Calculated properties

compound & symmetry & case & method & remark & result \\
\hline
BiTaO4 & Pnna & - & PBEsol & - & strong optical absorption onset E_onset at 10 μm⁻¹ 3.739 eV; R at 589 nm 20.61 %; n(589 nm) 2.663; extinction coefficient k at 589 nm 0.000; n(193 nm) 1.838; extinction coefficient k at 193 nm 1.856 \\
lanthanum lutetium aluminum oxide La2LuAlO6 & I4/m, no. 87 & - & PBEsol & - & strong optical absorption onset E_onset at 10 μm⁻¹ 4.334 eV; R at 589 nm 16.13 %; n(589 nm) 2.342; extinction coefficient k at 589 nm 0.000; n(193 nm) 2.688; extinction coefficient k at 193 nm 1.257 \\
AuF3 & C2/m & - & r2SCAN+D3(BJ) & - & strong optical absorption onset E_onset at 10 μm⁻¹ 4.987 eV; R at 589 nm 10.41 %; n(589 nm) 1.946; extinction coefficient k at 589 nm 0.099; n(193 nm) 0.943; extinction coefficient k at 193 nm 1.328 \\
ruthenium oxide RuO4 & C2/c, no. 15 & +1.5% uniaxial strain along [100] & rev-vdW-DF2 & - & strong optical absorption onset E_onset at 10 μm⁻¹ 2.559 eV; R at 589 nm 25.87 %; n(589 nm) 3.070; extinction coefficient k at 589 nm 0.000; n(193 nm) 1.780; extinction coefficient k at 193 nm 0.771 \\
Cu2SrGeO4 & P3221, no. 154 & - & PBEsol & - & strong optical absorption onset E_onset at 10 μm⁻¹ 2.171 eV; R at 589 nm 21.45 %; n(589 nm) 2.647; extinction coefficient k at 589 nm 0.422; n(193 nm) 2.009; extinction coefficient k at 193 nm 0.980 \\
sodium copper selenide NaCuSe & Cmme, no. 67 & +1% biaxial strain in the (001) plane & DD-r2SCANH & - & strong optical absorption onset E_onset at 10 μm⁻¹ 4.517 eV; R at 589 nm 14.09 %; n(589 nm) 2.202; extinction coefficient k at 589 nm 0.000; n(193 nm) 1.986; extinction coefficient k at 193 nm 1.678 \\
ZnCd3S3Se & Amm2, no. 38 & - & TASK & - & strong optical absorption onset E_onset at 10 μm⁻¹ 4.057 eV; R at 589 nm 15.42 %; n(589 nm) 2.293; extinction coefficient k at 589 nm 0.000; n(193 nm) 2.735; extinction coefficient k at 193 nm 1.067 \\
Cu2YbBaSe2F2 & P4mm, no. 99 & on the lattice of BaEuCu2Se2F2 & HSE06 & doubtful: the pseudopotential, basis or grid may have caused an error & strong optical absorption onset E_onset at 10 μm⁻¹ 3.503 eV \\
potassium gold hafnium telluride K2Au2HfTe4 & C222, no. 21 & - & LDA & - & strong optical absorption onset E_onset at 10 μm⁻¹ 1.523 eV; R at 589 nm 38.26 %; n(589 nm) 3.397; extinction coefficient k at 589 nm 1.636; n(193 nm) 1.560; extinction coefficient k at 193 nm 1.906 \\
lanthanum scandium aluminum oxide LaScAl2O6 & P-3m1, no. 164 & +1.5% uniaxial strain along [11-20] & PBE0 & - & strong optical absorption onset E_onset at 10 μm⁻¹ 6.358 eV; R at 589 nm 9.182 %; n(589 nm) 1.869; extinction coefficient k at 589 nm 0.000; n(193 nm) 2.343; extinction coefficient k at 193 nm 0.182 \\
indium aluminum chloride InAlCl6 & C2, no. 5 & +1.5% uniaxial strain along [100], other dimensions held & HSE06+D3 & - & strong optical absorption onset E_onset at 10 μm⁻¹ 5.598 eV; R at 589 nm 7.834 %; n(589 nm) 1.777; extinction coefficient k at 589 nm 0.000; n(193 nm) 1.987; extinction coefficient k at 193 nm 0.381 \\
RbIBr6 & R-3m, no. 166 & on the lattice of RbICl6 & r2SCAN & - & strong optical absorption onset E_onset at 10 μm⁻¹ 1.015 eV; R at 589 nm 48.68 %; n(589 nm) 2.226; extinction coefficient k at 589 nm 2.635; n(193 nm) 1.494; extinction coefficient k at 193 nm 0.061 \\